First-principles data

formula & space group & case & functional & remark & result & experiment \\
\hline
YSc2In3Se6 & C2/m & - & r²SCAN+rVV10 & - & rms displacement along one axis at 0 K (Y) 0.041 Å; rms displacement along one axis at 0 K (Sc) 0.049 Å; rms displacement along one axis at 0 K (In) 0.058 Å; rms displacement along one axis at 0 K (Se) 0.045 Å & - \\
TeSe2 & P2_1, No. 4 & holes & HSE06 + SOC & - & highest power factor over relaxation time (300 K) 11 ×10¹⁰ W/(m K² s); highest power factor over relaxation time (600 K) 29 ×10¹⁰ W/(m K² s); highest power factor over relaxation time (900 K) 45 ×10¹⁰ W/(m K² s) & - \\
intermetallic ScAu4 & I4/m, No. 87 & - & PBEsol + SOC & - & resistivity at 300 K (a) 11 μΩ cm; resistivity at 300 K (c) 10 μΩ cm & - \\
NZP-type RbHf2(PO4)3 & - & calculated at 300 K & DFT (r2SCAN) & - & median free path (heat carriers) 5.4 nm; median speed (heat carriers) 2.6 km/s; median lifetime (heat carriers) 2.1 ps & - \\
Er3Cu3Sb4 & I-43d & at 300 K & DFT (r2SCAN) & - & median free path (heat carriers) 33 nm; median speed (heat carriers) 2.2 km/s; median lifetime (heat carriers) 16 ps & - \\
yttrium silver tin telluride (YAgSnTe3) & P2_1/m, No. 11 & - & r²SCAN and r²SCAN+rVV10 & has imaginary modes & electronic permittivity 13.3; refractive index 3.65; birefringence 0.471; reflectance below the gap 0.325; electronic polarisability 34.5 Å³ per formula unit; highest polar longitudinal frequency 188 cm-1 & - \\
Ag2GaBS4 & I-4, No. 82 & negative charge carriers (e⁻) & r²SCAN + SOC & - & Seebeck coefficient at 600 K (doping 1e+18 per cm³) -392 μV/K; Seebeck coefficient at 600 K (doping 1e+19 per cm³) -203 μV/K; Seebeck coefficient at 600 K (doping 1e+20 per cm³) -69 μV/K & - \\
xenotime TmPO4 & - & - & DFT (r2SCAN) & - & rms displacement along one axis at 0 K (Tm) 0.028 Å; rms displacement along one axis at 0 K (P) 0.037 Å; rms displacement along one axis at 0 K (O) 0.054 Å & - \\
lithium iridium fluoride (LiIrF6) & R-3, No. 148 & - & DFT (r2SCAN) & - & cohesive energy with spin-orbit coupling 3.78 eV/atom & - \\
yttrium nickel cobalt oxide (Y2NiCoO6) & P2_1/c, No. 14 & calculated at 600 K & r²SCAN+U & - & median free path (heat carriers) 14 nm; median speed (heat carriers) 3.5 km/s; median lifetime (heat carriers) 3.8 ps & - \\
gadolinium lutetium oxide (Gd7LuO12) & I2_12_12_1, No. 24 & calculated at 600 K & DFT (r2SCAN) & - & frequency below which heat is carried in 100 nm grains (50%) 56 cm-1; frequency below which heat is carried in 100 nm grains (90%) 131 cm-1 & - \\
Sr3PN & Pm-3m, No. 221 & - & HSE06 + SOC & - & undoped carriers of each sign (600 K) 1.7e+14 per cm³; undoped carriers of each sign (900 K) 2.3e+16 per cm³ & - \\
YCo3O6 & C2/m & electrons & r²SCAN+U + SOC & - & Seebeck coefficient at 900 K (doping 1e+18 per cm³) -842 μV/K; Seebeck coefficient at 900 K (doping 1e+19 per cm³) -643 μV/K; Seebeck coefficient at 900 K (doping 1e+20 per cm³) -445 μV/K; Seebeck coefficient at 900 K (doping 1e+21 per cm³) -251 μV/K & - \\
intermetallic NdAuIn & P-62m, No. 189 & - & DFT (r2SCAN) & - & resistivity rise at 300 K 0.34 % per K; resistivity at 77 K 9.7 μΩ cm; resistivity of 8nm wire along best of three axes at 300 K 30 μΩ cm; current weighted mean free path at 300 K 6.5 nm; Drude lifetime at 300 K 11 fs; electronic thermal conductivity by Wiedemann Franz at 300 K 16 W/(m K) & - \\
BeGeSb2 & I-42d, No. 122 & - & r²SCAN+rVV10 & - & mean linear thermal expansion (100 K) 2.6 ppm/K; mean linear thermal expansion (200 K) 5.2 ppm/K; mean linear thermal expansion (300 K) 6.5 ppm/K; mean linear thermal expansion (400 K) 7.1 ppm/K; mean linear thermal expansion (500 K) 7.4 ppm/K; mean linear thermal expansion (700 K) 7.7 ppm/K & - \\
mercury zinc sulfide (Hg2ZnS3) & P3m1, No. 156 & - & r²SCAN + SOC & The undoped crystal's own electrons and holes change the coefficient by 10 μV/K or more up to 10¹⁹ per cm³ at 600 K and up to 10¹⁹ at 900 K, and the second set's often at heavier doping and lower temperature too. Those values, of which some even have their sign reversed, hang on the gap, and on giving electrons and holes the same relaxation time. r2SCAN usually makes a gap too narrow. HSE06 gives these bands a gap of 0.97 eV & undoped carriers of each sign (300 K) 4.6e+15 per cm³; undoped carriers of each sign (600 K) 4.6e+17 per cm³; undoped carriers of each sign (900 K) 2.8e+18 per cm³ & - \\
LiFeGe2O6 & C2/c & - & r²SCAN+U and HSE06 & - & highest polar longitudinal frequency 909 cm-1 & - \\
magnesium zinc oxide (Mg5ZnO6) & C2/m, No. 12 & calculated at 600 K & DFT (r2SCAN) & - & lattice thermal conductivity (a) 9.0 W/(m K); lattice thermal conductivity (b) 8.6 W/(m K); lattice thermal conductivity (c) 8.9 W/(m K) & - \\
Cs3Ho2Br9 & R-3c & - & r²SCAN+rVV10 & - & nearest neighbours (Ho–Br) 2.68 Å; nearest neighbours (Cs–Br) 3.82 Å & - \\
HgGeSe & P3m1, No. 156 & - & r²SCAN + SOC & The undoped crystal's own electrons and holes change the coefficient by 10 μV/K or more up to 10¹⁹ per cm³ at 300 K, up to 10²⁰ at 600 K and up to 10²⁰ at 900 K, and the second set's often at heavier doping and lower temperature too. Those values, of which some even have their sign reversed, hang on the gap, and on giving electrons and holes the same relaxation time. r2SCAN usually makes a gap too narrow. HSE06 gives these bands a gap of 0.20 eV & undoped Seebeck coefficient (a, 300 K) -303 μV/K; undoped Seebeck coefficient (a, 600 K) -234 μV/K; undoped Seebeck coefficient (a, 900 K) -209 μV/K; undoped Seebeck coefficient (c, 300 K) 179 μV/K; undoped Seebeck coefficient (c, 600 K) 128 μV/K; undoped Seebeck coefficient (c, 900 K) 101 μV/K & - \\
ScOCl & Pmmn & - & r²SCAN+rVV10 & - & rms displacement at 298 K (Sc, a) 0.071 Å; rms displacement at 298 K (Sc, b) 0.071 Å; rms displacement at 298 K (Sc, c) 0.103 Å; rms displacement at 298 K (O, a) 0.076 Å; rms displacement at 298 K (O, b) 0.069 Å; rms displacement at 298 K (O, c) 0.111 Å & - \\
As2Se3 & R-3m, No. 166 & - & r²SCAN+rVV10 & - & calculated band gap 0.57 eV & As2Se3 (amorphous): optical gap 1.7 eV (optical absorption edge) \\
intermetallic Ca2NiGa & R3m, No. 160 & - & DFT (r2SCAN) & - & highest phonon energy 30 meV & - \\
manganese tantalum fluoride (MnTa2F12) & P-1, No. 2 & - & r²SCAN+U+rVV10 & - & net moment 0.33 μB/atom & - \\